{"compound": "ScInSnAl", "space_group": "Pmmm", "method": "DFT (PBEsol)", "Debye temperature from elastic constants [K]": 251.0}
{"compound": "SrLaIr", "space_group": "Cmcm", "method": "DFT (PBEsol)", "Debye temperature from elastic constants [K]": 150.4}
{"compound": "CaCdOTe", "space_group": "P63mc", "method": "DFT (PBEsol)", "Debye temperature from elastic constants [K]": 242.2}
{"compound": "Sr2MgZn", "space_group": "P4/mmm", "method": "hybrid DFT (HSE06)", "Debye temperature from elastic constants [K]": 209.1}
{"compound": "strontium phosphide", "space_group": "C2/m", "method": "DFT (PBEsol)", "Debye temperature from elastic constants [K]": 238.0}
{"compound": "CaZn3O4", "space_group": "Pm-3m", "method": "rigid-ion Morse (force field)", "Debye temperature from elastic constants [K]": 588.3}
{"compound": "K3YI6", "space_group": "R-3", "method": "DFT (PBEsol)", "Debye temperature from elastic constants [K]": 95.11}
{"compound": "La2YScO6", "space_group": "R3", "method": "SevenNet-0 (machine-learned potential)", "Debye temperature from elastic constants [K]": 388.6}
{"compound": "Ba2SnPbO6", "space_group": "C2/m", "method": "DFT (PBEsol)", "Debye temperature from elastic constants [K]": 323.5}
{"compound": "RuPtP", "space_group": "F-43m", "method": "DFT (PBEsol)", "Debye temperature from elastic constants [K]": 388.6}
{"compound": "ScZrNi2", "space_group": "P4/mmm", "method": "hybrid DFT (HSE06)", "Debye temperature from elastic constants [K]": 352.0}
{"compound": "La2AsTe", "space_group": "P4/mmm", "method": "HISS", "Debye temperature from elastic constants [K]": 259.9}
{"compound": "Al2BP3", "space_group": "I-4m2", "method": "DFT (PBEsol)", "Debye temperature from elastic constants [K]": 615.3}
{"compound": "TaTiWMo", "space_group": "P4mm", "method": "DFT (PBEsol)", "Debye temperature from elastic constants [K]": 253.2}
{"compound": "LaAuZn2", "space_group": "R3m", "method": "DFT (PBEsol)", "Debye temperature from elastic constants [K]": 184.1}
{"compound": "Mg2CdZn3O6", "space_group": "P3m1", "method": "DFT (PBEsol)", "Debye temperature from elastic constants [K]": 525.8}
{"compound": "PbGaAlS4", "space_group": "P4/nbm", "method": "DFT (PBEsol)", "Debye temperature from elastic constants [K]": 264.8}
{"compound": "Pd3In", "space_group": "Pmmn", "method": "DFT (PBEsol)", "Debye temperature from elastic constants [K]": 272.0}
{"compound": "CaSiN2", "space_group": "I-42d", "method": "DFT (r2SCAN)", "Debye temperature from elastic constants [K]": 731.9}
{"compound": "LaRhH6", "space_group": "R-3m", "method": "DFT (PBEsol)", "Debye temperature from elastic constants [K]": 455.3}
{"compound": "Mg2Zn4SeTe5", "space_group": "P3m1", "method": "DFT (PBEsol)", "Debye temperature from elastic constants [K]": 206.3}
{"compound": "Sr4P2ClBr", "space_group": "P2/m", "method": "GAM", "Debye temperature from elastic constants [K]": 239.6}
{"compound": "Zr3SiO", "space_group": "Cmcm", "method": "DFT (PBEsol)", "Debye temperature from elastic constants [K]": 486.7}
{"compound": "Ba2Ru2RhAuB4", "space_group": "C222", "method": "DFT (PBEsol)", "Debye temperature from elastic constants [K]": 341.7}